Computed values

MACE-MPA-0 (machine-learned potential) run on C5Hf3Nb3 (Cm) finished: lowest optical phonon at the zone centre (negative if imaginary) = 124.4 cm⁻¹
PET-MAD-S 1.6 (machine-learned potential) run on Ga4Al2P5Sb (Pm), on the lattice of Ga4Al2As5Sb finished: lowest optical phonon at the zone centre (negative if imaginary) = 63.80 cm⁻¹
SevenNet-0 (machine-learned potential) run on O6RuSnSr2 (I4/m) finished: lowest optical phonon at the zone centre (negative if imaginary) = -81.20 cm⁻¹
MACE-MPA-0 (machine-learned potential) run on Cu2InO4Sc (P-3m1), under biaxial strain of +2% in the (0001) plane finished: lowest optical phonon at the zone centre (negative if imaginary) = 36.23 cm⁻¹
PET-OMat-S (machine-learned potential) run on B3 zinc oxide, -4.5% (110) biaxial strain, out-of-plane dimension fixed finished: lowest optical phonon at the zone centre (negative if imaginary) = 420.0 cm⁻¹
Stillinger-Weber (force field) run on CdHg3S2Te2 (Cmm2) finished: lowest optical phonon at the zone centre (negative if imaginary) = 50.38 cm⁻¹
PET-MAD-S 1.6 (machine-learned potential) run on S4TaW, free-standing 2D crystal finished: lowest optical phonon at the zone centre (negative if imaginary) = 116.5 cm⁻¹
DFT (PBE) run on ordered Sn0.5Ge0.5 (P63mc) finished: lowest optical phonon at the zone centre (negative if imaginary) = 38.02 cm⁻¹
DFT (PBEsol) run on wurtzite boron nitride, under biaxial strain of -3% in the (0001) plane finished: lowest optical phonon at the zone centre (negative if imaginary) = 474.9 cm⁻¹, mean electronic relative permittivity = 4.553 [experiment: unstrained BN (phase not stated): electronic permittivity = 4.5 (optical dielectric constant)]
DFT (PBEsol) run on Cd2Zn2S3Se (P3m1), +3% biaxial strain in the (0001) plane, other dimensions held finished: lowest optical phonon at the zone centre (negative if imaginary) = 32.15 cm⁻¹
PET-MAD-S 1.6 (machine-learned potential) run on BrGe2PZr2 (P4mm) finished: lowest optical phonon at the zone centre (negative if imaginary) = 110.8 cm⁻¹
DFT (PBEsol) run on Cd2NbO6Y (Fm-3m) finished: lowest optical phonon at the zone centre (negative if imaginary) = -312.4 cm⁻¹
PET-MAD-S 1.6+D3(BJ) (machine-learned potential) run on Ga3InSSe3 (P3m1) finished: lowest optical phonon at the zone centre (negative if imaginary) = 20.03 cm⁻¹
DFT (LDA) run on 2H-Si0.5Ge0.5, ε_[1-100] = -1.5%, uniaxial finished: lowest optical phonon at the zone centre (negative if imaginary) = 71.41 cm⁻¹
PET-OMAD-S (machine-learned potential) run on Ba2O6TiZr (P4mm), -3% (110) biaxial strain, out-of-plane dimension fixed finished: lowest optical phonon at the zone centre (negative if imaginary) = 101.5 cm⁻¹
PET-MAD-S 1.6 (machine-learned potential) run on LuNaO2 (R-3m) finished: lowest optical phonon at the zone centre (negative if imaginary) = 139.5 cm⁻¹
PBE+D3(BJ) run on barium chloride (P-3m1) finished: lowest optical phonon at the zone centre (negative if imaginary) = 118.1 cm⁻¹, mean electronic relative permittivity = 2.761, long-wavelength refractive index (mean over directions) = 1.662, birefringence (extraordinary less ordinary index) = -0.119 [experiment: BaCl2 (α, Pnma): refractive index = 1.736]
DFT (PBE) run on thallium lead iodide (Pm-3m), external pressure of 6 GPa finished: lowest optical phonon at the zone centre (negative if imaginary) = -51.74 cm⁻¹
PET-OMat-S (machine-learned potential) run on Mn3Rh3Sn2 (P4mm) finished: lowest optical phonon at the zone centre (negative if imaginary) = 95.36 cm⁻¹
MACE-MPA-0+D3(BJ) (machine-learned potential) run on Al2LaO6Y (P-3m1) finished: lowest optical phonon at the zone centre (negative if imaginary) = 99.24 cm⁻¹
EAM (force field) run on L12 AuCu3 (Pm-3m) finished: lowest optical phonon at the zone centre (negative if imaginary) = 117.4 cm⁻¹
DFT (PBE) run on ordered ZnS0.5Se0.5 (P3m1), -4.5% (0001) biaxial strain, out-of-plane dimension fixed finished: lowest optical phonon at the zone centre (negative if imaginary) = 54.93 cm⁻¹, mean electronic relative permittivity = 6.462
rVV10 run on tungsten(VI) oxide (Pm-3m) finished: lowest optical phonon at the zone centre (negative if imaginary) = -255.4 cm⁻¹
RPBE run on Bi2LaLi3 (P-3m1) finished: lowest optical phonon at the zone centre (negative if imaginary) = 58.39 cm⁻¹